Computed values

compound	space group	case	theory	remark	calculated band gap [eV]
Hg₃SSe₂	P3m1, #156	-	PBE0	doubtful: the k-mesh, or the interpolation on it, may be too coarse	0.57
Ga3AlAs3Bi	R3m	-	DFT (PBEsol)	-	0.00
Sc₄SiSeS₂	P2/m, #10	-	HSE06 hybrid DFT	-	0.00
ZrGeSb	P4/nmm, #129	under uniaxial strain of +2% in the [001] direction	HISS	-	0.00
lead titanate (PbTiO₃)	R3m, #160	with the lattice vectors of PbHfO₃	HSE12s	-	4.17
AgZnSbO₄	I4̄, #82	-	DFT-LDA	-	0.00
Rb2AgAuS2	P-6m2	-	HSE06 hybrid DFT	-	0.25
Cs2RbTlF4	P2/m	-	DFT (PBEsol)	-	3.98
Nb4Ru3Mo2	P-3m1	-	HSE06 hybrid DFT	-	0.00
Sc₃CoIn₂	P4/mmm, #123	-	HSE06 hybrid DFT	-	0.00
thallium hexachloroplatinate (Tl₂PtCl₆)	Fm3̄m, #225	-	evGW0@r²SCAN	-	4.02
FeCr₂SnO₆	R3, #146	-	HSE06 hybrid DFT	-	0.00
AcRhH₆	R3̄m, #166	-	WC	-	2.18
HfAg₅	P4/mmm, #123	biaxially strained by -1% in the (001) plane	PBEsol+SOC	-	0.00
MgHgC4N4S4	I-4	-	HSE06 hybrid DFT	-	3.64
disodium cyanamide (Na₂CN₂)	C2/m, #12	-	r²SCAN0	-	5.60